First-principles data

| Crystal | Space group | Case | Method | Remark | Result |
|---|---|---|---|---|---|
| monoclinic Sn₂Ge₃Te₅ | #12 | - | rev-vdW-DF2 | - | average volume per atom 30.3 Å^3/atom |
| tetragonal ZnGa₆SiN₈ | #111 | +1.2% shear, axes [110] and [001] | PBEsol | - | calculated Eg (direct) 1.680 eV |
| In2GaAlS6 | P-6m2 | - | MACE-MPA-0 (machine-learned potential) | without LO-TO splitting | highest-frequency Γ mode without LO–TO splitting 404 1/cm |
| GaSBr | Pmmn | - | LDA | - | average volume per atom 21.9 Å^3/atom |